1. diffusion of the interstitial H along the coincidence interface of RuAl(110) with Ta-terminated WC-type TaN(0001), matched at 6:10 surface cells, rotated by 24.7°, TaN strained by 1.6% and -0.5%: r2SCAN (remark: this method missed its lab check; an idealized interface) defect formation energy at the boundary minus that of the same defect in bulk RuAl -0.42 eV
2. vacancy-mediated diffusion of substitutional W paired with a vacancy on the Ru sublattice along the Σ3 (112)[1-10] symmetric tilt boundary of CsCl-type RuAl: RPBE (remark: not checked against measurements; the defect's lowest form includes an antisite, and might come apart) defect formation energy at the boundary minus that of the same defect in bulk RuAl -1.26 eV